Computed values

TiHf2NbO8 [Cmm2], neutral Hf vacancy (site 1 of 2), 24-atom cell
functional: GGA-PBEsol
N(E) within ~0.4 eV of EF: 0.335 states/eV per atom
spin polarization near the Fermi level: -22.21 %
net spin magnetisation per cell: 1.638 Bohr magnetons
largest local magnetic moment (spin contribution): 0.555 Bohr magnetons

tetragonal Ti3Ge2 (100) surface [#127], slab thickness = 6.7 Å
functional: r²SCAN
theoretical band gap Eg: 0.00 eV

GdCuO2, (11-20)-oriented slab, about 7 Å thick, orientation given in the ordered crystal's axes, with gallium in place of the outermost gadolinium
functional: r²SCAN
net magnetization: 0.88 μB/atom

cubic RuCoCuAl (110) surface [#216], slab thickness = 4.1 Å
functional: HISS
net magnetization: 0.87 μB/atom

rhombohedral SrTiO3 (11-20) surface [#148], slab thickness = 10.7 Å
functional: HSE
electron affinity χ: 1.48 eV
lab value: SrTiO3 (Pm-3m): electron affinity 3.9 eV

tetragonal HfTiIr4Zn2 [#119]
functional: TM
remark: doubtful: it includes the strain energy of another functional's geometry
formation energy from the elements: -0.63 eV per atom

MnPdNi4 [P4mm]
functional: MACE-MPA-0 (machine-learned potential)
V/N: 12.2 Å³ per atom

orthorhombic Co5Ga6 (001) surface [#71], slab thickness = 12.0 Å
functional: SOGGA
theoretical band gap Eg: 0.00 eV

Cu6NbWTe8 [P-4m2]
functional: BEEF-vdW
N(E) within ~0.4 eV of EF: 0.584 states/eV per atom

InSbSe3, neutral V_Se center (next to 3 In and 3 Sb) in a sheet, vs. pure elements, 20 atoms/cell
functional: mBEEF
remark: doubtful: it includes the strain energy of another functional's geometry
formation energy E_f: 1.56 eV

trigonal Ta4Nb5 (10-10) surface [#164], slab thickness = 12.0 Å
functional: r²SCAN
mean NN distance: 2.720 angstrom
z_max − z_min of the slab's atomic positions: 10.52 angstrom
minimum atomic pair distance r_min: 2.550 angstrom

cubic CoNi5S8 [#216]
functional: r²SCAN
lattice parameter a: 9.358 angstrom